Calculated properties

formula	space group	case	theory	remark	result
amorphous ternary oxide containing indium and gallium in a mole ratio of 1 to 2	-	Ga atom (neighbours O at 1.79, 1.83 and 1.88 Å; H at 1.65 Å; nearest metal Ga at 2.96 Å; 1.65 Å from the defect) at an O vacancy holding two H (charge +2; as one H on metal and a hydroxyl; the missing O was bonded to 2 Ga; nearest metals Ga at 1.8 Å, Ga at 2.0 Å, Ga at 2.7 Å, In at 3.3 Å and In at 3.5 Å)	r²SCAN	such values missed their lab check; a learned potential made the glass; the sign means little, as η is near 1	nuclear quadrupole coupling constant C_Q of ⁷¹Ga 23.3 MHz; electric field gradient asymmetry parameter 0.98
Cu	Fm-3m, cubic	Zn-Cl pair (Zn on Cu's site and Cl on Cu's site), 3.60 Å pair in a 108-site cell, parent sites 3.57 Å apart, 4 host atoms common to both first shells	RPBE on rescaled r²SCAN geometries	the same calculation in r2SCAN missed its lab check on indium's pairs in Cu and Ag	E_b (positive if bound) 0.016 eV